Simulation summary

crystal; symmetry; system; theory; remark; result
CuS (0001) on top of GaPO4 (0001); -; -; r²SCAN+rVV10; -; minimum interfacial distance 1.94 Å
GaNbO4; C2/m; niobium-on-gallium antisite (Nb(Ga)); r²SCAN with HSE06 band edges; further charges may be stable; "ZPL for capture of a valence-band hole (initial charge state +1) 3.89 eV; d_FC (hole capture, initial charge state +1) 0.60 eV; average vibrational quantum for hole capture by a center of charge +1 90 meV; lower-bound Huang-Rhys factor for capture of a hole by the defect with charge +1 6.6; classical activation barrier to radiationless hole capture at a centre of charge +1 4.55 eV; PL peak position for radiative hole capture by the +1 charge state 3.29 eV"
α-quartz GeO2; P3121; F on O's site next to P on Ge's site; HSE06; F_O–P_Ge(0) has rearranged away from the named sites; net spin moment at charge 0 0 Bohr magnetons
SrMg2Bi2 (0001) on Bi2Se3O10 (100); -; -; r²SCAN+rVV10 with HSE06 band edges; this method missed its lab check; conduction band offset ΔE_c (positive if lower in Bi2Se3O10) -0.06 eV